DFT results

r²SCAN gives SrCuGe3 in I4mm a formation energy per atom of -0.34 eV/atom. PBE predicts that enargite (Cu3AsS4) has a formation energy per atom of -0.21 eV/atom. When Cu3AsS4 (Pmn21) is measured, the formation enthalpy is -179 kJ/mol (enargite, 298.15 K). r²SCAN gives GeSi2O6 in Cm a formation energy per atom of -2.57 eV/atom. r2SCAN+rVV10 gives Rb2Co2O5 in C2/m a formation energy per atom of -1.33 eV/atom. r²SCAN predicts that LiPb2O2Br in Pmmn has a formation energy per atom of -1.43 eV/atom. r2SCAN+rVV10 predicts that vanadium pentoxide in Fdd2 has a formation energy per atom of -2.42 eV/atom. As measured, V2O5 (Pmmn) has a formation enthalpy of -373 kcal/mol, or -2.31 eV/atom (298 K). r²SCAN predicts that holmium oxide in P-3m1 has a formation energy per atom of -3.88 eV/atom. When Ho2O3 (body-centred cubic, Ia-3) is measured, the formation enthalpy is -449.5 kcal/mol (298.15 K). r²SCAN predicts that HfTaFe4 in F-43m has a formation energy per atom of -0.16 eV/atom. PBE gives LiReO3 in R3c a formation energy per atom of -1.71 eV/atom. r²SCAN predicts that Dy2Mg3Ge3 in P63/mmc has a formation energy per atom of -0.65 eV/atom. PBE gives NaNi12B6 in R-3m a formation energy per atom of -0.26 eV/atom. r2SCAN+rVV10 predicts that Hg3AsSeBr in P3 has a formation energy per atom of -0.23 eV/atom. r²SCAN gives Pd2InGa in P63/mmc a formation energy per atom of -0.60 eV/atom. r²SCAN gives KBaNbO4 in C2/m a formation energy per atom of -2.86 eV/atom. r2SCAN+rVV10 gives Na2PtAs2 in Cmcm a formation energy per atom of -0.49 eV/atom. r²SCAN predicts that Sr9Mn2Bi6O2 in P4mm has a formation energy per atom of -1.33 eV/atom. r²SCAN gives Sc2ZrAg in P4/mmm a formation energy per atom of -0.12 eV/atom. r²SCAN gives SrTa2O6 in Pnma a formation energy per atom of -3.30 eV/atom. PBE predicts that NaCl-type scandium monoxide has a formation energy per atom of -2.88 eV/atom. r2SCAN+U+rVV10 gives PbMnI4 in P2/m a formation energy per atom of -0.77 eV/atom. rev-vdW-DF2 predicts that TlSe-type thallium indium diselenide has a formation energy per atom of -0.52 eV/atom. r2SCAN+rVV10 gives NaTlCl2 in P63/mmc a formation energy per atom of -1.65 eV/atom. r2SCAN+rVV10 gives Pd3BrCl5 in P-1 a formation energy per atom of -0.64 eV/atom. r2SCAN+U predicts that LiNi2F6 in P312 has a formation energy per atom of -2.27 eV/atom. r²SCAN predicts that MnAlAs2 in I-42d has a formation energy per atom of -0.35 eV/atom. r2SCAN+U predicts that Sr3Ni2O6 in R-3c has a formation energy per atom of -2.21 eV/atom. r2SCAN+U predicts that MnO2 in P-3 has a formation energy per atom of -1.77 eV/atom. In the lab, MnO2 (pyrolusite, P42/mnm) shows a formation enthalpy of -520.03 kJ/mol (298 K). r²SCAN predicts that Ba2PdWO6 in Fm-3m has a formation energy per atom of -2.41 eV/atom. r²SCAN gives Cu3ScS3 in P-31m a formation energy per atom of -0.94 eV/atom. r2SCAN+rVV10 predicts that MnScSb2O6 in P-1 has a formation energy per atom of -2.18 eV/atom. HSEsol gives CsTl2F3 in Cmcm a formation energy per atom of -1.97 eV/atom. r2SCAN+D4 predicts that (SeCl3)(SeO3Cl) in P3 has a formation energy per atom of -0.43 eV/atom.